DFT results

1. InP, Pt_{In} center, net spin 3 μB at charge 0 and 2 μB at charge -1: r²SCAN + one-dimensional multiphonon theory with HSE06 coupling (remark: the spin is unsure; from an extrapolated curve; other routes probably dominate; such values missed their lab check badly, and real capture can be far faster) direct multiphonon hole capture cross-section at room temperature, charge state -1 3.3e-18 cm²
2. monoclinic HfO2 in P21/c, C on O's site next to a vacancy of O, on the O site with 3 Hf neighbours at a mean 2.08 Å and the O site with 3 Hf neighbours at a mean 2.08 Å, net spin 1 μB at charge +3 and 0 μB at charge +2, in a metastable form at charge +2: HISS + one-dimensional multiphonon theory with HSE06 coupling (remark: it has rearranged away from the named sites; one charge is never the lowest (negative U); other routes probably dominate; depends on where the coupling is taken; such values missed their lab check badly, and real capture can be far faster) direct MPE electron capture cross section at room temperature (initial charge +3) 1.9e-22 cm²
3. HfZrO4 in Pc, nearest-neighbor Ta_{Hf}–H_{i} pair, net spin 0 μB at charge +2 and 1 μB at charge +1: DD-r²SCAN + one-dimensional multiphonon theory with HSE06 coupling (remark: one charge is never the lowest (negative U); the pair isn't bound at some charges; from an extrapolated curve; near or past the s-wave limit, so it only shows fast capture; such values missed their lab check badly, and real capture can be far faster) direct MPE electron capture cross section at room temperature (initial charge +2) 1.1e-14 cm²
4. bixbyite In2O3 in Ia-3, nearest-neighbor F_{O}–V_{In} pair, on the In site with 6 O neighbours at a mean 2.19 Å, net spin 2 μB at charge +2 and 1 μB at charge +1: HSE06 + one-dimensional multiphonon theory (remark: the same atoms are lower as another defect; the carrier changes its orbital on the way; the host also self-traps holes; from an extrapolated curve; the repulsion is overstated; such values missed their lab check badly, and real capture can be far faster) direct multiphonon hole capture cross-section at room temperature, charge state +1 1.1e-21 cm², direct multiphonon hole capture cross-section at 150 K, charge state +1 1.8e-23 cm², direct multiphonon hole capture cross-section at 450 K, charge state +1 7.5e-21 cm², nonradiative hole capture coefficient at room temperature, direct multiphonon emission, for a centre initially in charge state +1 5.8e-15 cm³/s, thermal activation energy of σp near 300 K, hole capture by the defect in charge state +1 0.13 eV
5. diamond cubic Si in Fd-3m, In on Si's site next to interstitial Fe, net spin 4 μB at charge +1 and 3 μB at charge 0: HSE06 + one-dimensional multiphonon theory (remark: from an extrapolated curve; such values missed their lab check badly, and real capture can be far faster) direct multiphonon hole capture cross-section at room temperature, charge state 0 4.3e-16 cm², direct multiphonon hole capture cross-section at 150 K, charge state 0 4.3e-16 cm², direct multiphonon hole capture cross-section at 450 K, charge state 0 4e-16 cm², nonradiative hole capture coefficient at room temperature, direct multiphonon emission, for a centre initially in charge state 0 6.7e-09 cm³/s, thermal activation energy of σp near 300 K, hole capture by the defect in charge state 0 0.00 eV
6. α-Al2O3 in R-3c, Pt_{Al} center, net spin 1 μB at charge -2 and 0 μB at charge -3: DD-r²SCAN + one-dimensional multiphonon theory with HSE06 coupling (remark: one charge is never the lowest (negative U); depends on where the coupling is taken; such values missed their lab check badly, and real capture can be far faster) direct MPE electron capture cross section at room temperature (initial charge -2) 6.4e-23 cm²
7. tetragonal rutile SnO2, Cr_{Sn} center, net spin 2 μB at charge 0 and 3 μB at charge -1: DD-r²SCAN + one-dimensional multiphonon theory with HSE06 coupling (remark: other routes probably dominate; such values missed their lab check badly, and real capture can be far faster) direct MPE electron capture cross section at room temperature (initial charge 0) 3.7e-22 cm²
8. GaN, nearest-neighbor S_{N}–V_{N} pair, net spin 0 μB at charge +2 and 1 μB at charge +1: r²SCAN + one-dimensional multiphonon theory with HSE06 coupling (remark: the pair isn't bound at some charges; such values missed their lab check badly, and real capture can be far faster) direct MPE electron capture cross section at room temperature (initial charge +2) 7.5e-14 cm²
9. rutile (TiO2), Tc_{Ti} center, net spin 1 μB at charge +2 and 2 μB at charge +1: r²SCAN + one-dimensional multiphonon theory with HSE06 coupling (remark: depends on the cell's size; from an extrapolated curve; other routes probably dominate; such values missed their lab check badly, and real capture can be far faster) direct MPE electron capture cross section at room temperature (initial charge +2) 2.3e-20 cm²
10. 3C-SiC in F-43m, Au on Si's site, net spin 3 μB at charge 0 and 2 μB at charge -1: HISS + one-dimensional multiphonon theory with HSE06 coupling (remark: the spin is unsure; from an extrapolated curve; such values missed their lab check badly, and real capture can be far faster) direct MPE electron capture cross section at room temperature (initial charge 0) 7.6e-17 cm²